DFT results

Crystal & Space group & System & Theory & Defect formation energy [eV] \\
\hline
In$_{3}$PdMg$_{12}$ & P4/mmm, tetragonal & neutral Pd$_{In}$ (site 2 of 2), 32-atom simulation cell, with respect to the elemental phases & r2SCAN meta-GGA & -0.71 \\